First-principles data

r2SCAN+U+rVV10 run on MnIn2SnBr6 [P21/c] finished: absolute value of eQV_zz/h at the indium nucleus = 27.6 MHz, highest-frequency In NQR line = 4.45 MHz, principal EFG component Vzz at the Sn site = -1.47 ×10²¹ V/m², EFG asymmetry (Sn) = 0.96
r²SCAN run on V6FeCo [I4/mmm] finished: first-neighbor distance r(V–Co) = 2.53 Å, first-neighbor distance r(V–Fe) = 2.53 Å, closest V–V contact distance = 2.54 Å
r²SCAN run on Sc2Mg2Cu2AuZn [P-4m2] finished: elastic stiffness constant C11 = 156 GPa, elastic stiffness constant C12 = 34.6 GPa, elastic stiffness constant C13 = 72.4 GPa, elastic stiffness constant C33 = 119 GPa, elastic stiffness constant C44 = 61.7 GPa, elastic stiffness constant C66 = 23.6 GPa
r²SCAN run on YNiIr2B [P4/mmm] finished: elastic stiffness constant C11 = 407 GPa, elastic stiffness constant C12 = 147 GPa, elastic stiffness constant C13 = 115 GPa, elastic stiffness constant C33 = 322 GPa, elastic stiffness constant C44 = 58.6 GPa, elastic stiffness constant C66 = 94.7 GPa
r²SCAN run on Ba2AlTe3O12 [R-3m] finished: Ba 5p orbital occupancy per atom = 6.0, Ba 5p-band center vs. EF (occupied states) = -14.72 eV, Al 3p orbital occupancy per atom = 0.6, Al 3p-band center vs. EF (occupied states) = -6.97 eV, Te 5s orbital occupancy per atom = 0.9, Te 5s-band center vs. EF (occupied states) = -11.98 eV
r²SCAN run on Rb2AuF4 [P4/mmm] finished: formation enthalpy = -2.16 eV/atom
r2SCAN+U run on KCr(SO4)2 [P-3] finished: electron band mass = 49.00 m0
r²SCAN run on Gd3CoAlS7 [P63] finished: net spin moment = 0.83 μB/atom
r2SCAN+U run on CaLaFeO4 [I4mm] finished: net spin moment = 0.00 μB/atom
r²SCAN run on Ni4Au2Ge7 [C2/m] finished: maximum ρλ over the transport axes = 39.1 ×10⁻¹⁶ Ω m²
HSE run on Cm4SiS3 [I4/mmm] finished: calculated energy gap = 0.00 eV
r2SCAN + spin-orbit coupling run on W2MoSe2S4 [P3m1] finished: hole-band spin splitting = 0.00 meV, spin-orbit-induced spin splitting in the conduction band = 4 meV
r2SCAN+rVV10 run on Y4AsTe3 [I4/mmm] finished: plasma frequency = 4.52 eV, vF,rms = 7.38 ×10⁵ m/s, bulk resistivity × electron mean free path = 18.6 ×10⁻¹⁶ Ω m², minimum plasma energy ħω_p = 2.64 eV, maximum plasma energy ħω_p = 5.21 eV, ρλ product along the best axis = 14.2 ×10⁻¹⁶ Ω m²
r²SCAN run on CaIrInSn [C2/m] finished: N(EF) = 0.41 per eV per atom
r²SCAN run on Cu2AuSi [Pnma] finished: average Bader volume per Cu atom = 12.0 Å³, average Bader volume per Au atom = 20.3 Å³, average Bader volume per Si atom = 12.0 Å³
r²SCAN run on Pd5AgAu6 [Cmmm] finished: Fermi-level DOS projected onto Pd 4d orbitals (per eV per Pd atom) = 0.46, Fermi-level DOS projected onto Ag 4d orbitals (per eV per Ag atom) = 0.034, Fermi-level DOS projected onto Au 5d orbitals (per eV per Au atom) = 0.10
r2SCAN+U run on CaZnCoF6 [P-31c] finished: mean atoms-in-molecules (AIM) charge on Ca = 1.71 e, mean atoms-in-molecules (AIM) charge on Zn = 1.51 e, mean atoms-in-molecules (AIM) charge on Co = 1.54 e, mean atoms-in-molecules (AIM) charge on F = -0.79 e
r²SCAN run on MnFeGa2 [Pmmm] finished: elastic stiffness constant C44 = 76.4 GPa, elastic stiffness constant C55 = 41.8 GPa, elastic stiffness constant C66 = 81.1 GPa
r²SCAN run on LaNi2Cu10 [Fmmm] finished: cell volume per atom = 13.1 Å³ per atom
r2SCAN+rVV10 run on C8H24Ge4MnN2S10 [I-4] finished: principal EFG component Vzz at the Mn site = 2.83 ×10²¹ V/m², EFG asymmetry (Mn) = 0.00, absolute value of eQV_zz/h at the manganese nucleus = 22.6 MHz, highest-frequency Mn NQR line = 6.77 MHz, principal EFG component Vzz at the Ge site = -5.49 ×10²¹ V/m², EFG asymmetry (Ge) = 0.25
r2SCAN+rVV10 run on beta-KrF2 finished: energy separation between the two highest valence bands = 0.74 eV
HSE run on Ce2HfTaN5 [Cmc21] finished: calculated minimum direct band gap = 0.78 eV
r2SCAN+U run on TlSrPuBr6 [P-31c] finished: absolute difference between majority- and minority-spin VBM energies = 0.48 eV, E_CBM(opposite spin) − E_CBM = 1.68 eV
r²SCAN run on Sr2NiHfS5 [Cmc21] finished: Ni 3d orbital occupancy per atom = 8.4, VBM-referenced center of mass of the occupied Ni 3d partial DOS = -3.00 eV, Hf 5d orbital occupancy per atom = 2.6, S 3p orbital occupancy per atom = 5.0, VBM-referenced center of mass of the occupied S 3p partial DOS = -3.10 eV